ordered Na₀.₈Li₀.₂I (#71) was studied in PET-OMat-S (machine-learned potential), where its lowest zone-centre optic mode frequency (negative when imaginary) equals -98.90 1/cm.

Within r2SCAN, SrCu2In2 (I4/mmm) is found to have a ΔH_f of -0.25 eV/atom.

Within r2SCAN+SOC, Ta2W2Mo (I4mm) is found to have a ΔH_f of -0.13 eV/atom.

Mg₆CdO₇ (#139) (in the unit cell of Mg₆ZnO₇) was studied in HSE06, where its calculated smallest direct gap equals 5.234 eV.

Within PET-MAD-S 1.6+D3(BJ) (machine-learned potential), ZnPInS4 (Imma) is found to have a lowest zone-centre optic mode frequency (negative when imaginary) of -161.5 1/cm.

Within MACE-MPA-0 (machine-learned potential), BaCaIr₂Ge₆ (#38) (at a pressure of 3 GPa) is found to have a V/N of 20.3 A^3/atom.

V₅Ru (#65) (ε_biax = -0.75% in the (100) plane) was studied in r2SCAN, where its electronic density of states near the Fermi level (within about 0.2 eV) equals 0.930 states/eV per atom, its strain-induced change in total energy equals 1.127 meV/atom and its half-trace of the in-plane stress tensor (compression negative) equals -2.106 GPa.

PbMg₃Se₂Te₂ (#38) was studied in r2SCAN (remark: without LO-TO splitting), where its highest Γ-point phonon frequency equals 282 1/cm.

Within SevenNet-l3i5 (machine-learned potential), MgZn₄Se₂Te₃ (#160) is found to have a V/N of 28.1 A^3/atom.

Within PBEsol, Be₅Cu (#216) (remark: without LO-TO splitting) is found to have a highest Γ-point phonon frequency of 953 1/cm.

Within PBEsol, MgZrGa₂ (#123) is found to have a Θ_D (elastic) of 413.1 K.

Within PET-OMat-S (machine-learned potential), Hf₃VP₄ (#156) is found to have a ΔH_f of -1.13 eV/atom.